Q: What does LAK on r2SCAN geometries give for a Ga atom (neighbours O at 1.82, 1.90, 1.93 and 2.16 Å; H at 1.79 Å; nearest metal Zn at 2.99 Å; 1.79 Å from the defect) at an O vacancy holding one H (charge +1; as H on metal; the missing O was bonded to 1 In, 2 Ga and 1 Zn; nearest metals Ga at 1.9 Å, Zn at 2.1 Å, In at 2.3 Å, Ga at 2.5 Å and Ga at 2.9 Å) in non-crystalline InGaZnO4 (remark: such values missed their lab check; a learned potential made the glass)?
A: The ⁷¹Ga NMR quadrupolar coupling parameter C_Q is 20.2 MHz and the quadrupole asymmetry parameter η is 0.72.

Task: estimate the r2SCAN result for a Ga atom (bonded to 5 O; 3.87 Å from the defect) at an O vacancy (charge 0; the missing O was bonded to 3 Ga; nearest metals Ga at 1.7 Å, Ga at 1.9 Å, Ga at 3.1 Å, Ga at 3.2 Å and Ga at 3.7 Å) in non-crystalline Ga2O3 (remark: such values missed their lab check; a learned potential made the glass; includes a lasting rearrangement of the glass).
Answer: ⁷¹Ga NMR quadrupolar coupling parameter C_Q -20.4 MHz and quadrupole asymmetry parameter η 0.53

Q: What does HSE06 on r2SCAN geometries give for a Ga atom (bonded to 4 O; 3.67 Å from the defect) at an O vacancy (charge +2; the missing O was bonded to 1 In and 2 Ga; nearest metals Ga at 1.7 Å, Ga at 2.1 Å, In at 2.8 Å, Zn at 3.0 Å and Ga at 3.4 Å) in amorphous In-Ga-Zn oxide (In:Ga:Zn = 1:4:1) (remark: such values missed their lab check; a learned potential made the glass)?
A: The ⁷¹Ga NMR quadrupolar coupling parameter C_Q is -11.8 MHz.

Q: What does r2SCAN give for a Ga atom (bonded to 5 O; 3.00 Å from the defect) at an O vacancy (charge +2; the missing O was bonded to 2 In and 1 Ga; nearest metals In at 2.1 Å, In at 2.7 Å, Ga at 3.0 Å, Ga at 3.1 Å and Ga at 3.2 Å) in a-In-Ga-O (cation ratio In:Ga = 1:1) (remark: such values missed their lab check; a learned potential made the glass; includes a lasting rearrangement of the glass)?
A: The ⁷¹Ga NMR quadrupolar coupling parameter C_Q is 16.1 MHz and the quadrupole asymmetry parameter η is 0.34.

Task: estimate the r2SCAN result for a Ga atom (bonded to 5 O; 2.75 Å from the defect) at interstitial H (charge -1; as a hydroxyl; nearest metals Ga at 2.5 Å, Ga at 2.6 Å, Ga at 2.6 Å, Ga at 2.7 Å and Ga at 2.8 Å) in a-Ga-Zn-O (cation ratio Ga:Zn = 5:1) (remark: such values missed their lab check; a learned potential made the glass; metals trap two of the electrons, and in HSE06 such forms are almost never as stable as charge +1).
Answer: ⁷¹Ga NMR quadrupolar coupling parameter C_Q -9.6 MHz and quadrupole asymmetry parameter η 0.80

Task: estimate the LAK on r2SCAN geometries result for a Ga atom (bonded to 4 O at 1.82 to 1.87 Å) in amorphous In-Ga-Zn-O (In:Ga:Zn = 1:3:2) (quenched sample no. 5, free of defects) (remark: such values missed their lab check; a learned potential made the glass).
Answer: ⁷¹Ga NMR quadrupolar coupling parameter C_Q 14.6 MHz